Calculated properties

compound, symmetry, method, volume [Å³ per atom]
FeNi₃ZnAl₃, P4mm, DFT-PBE, 12.0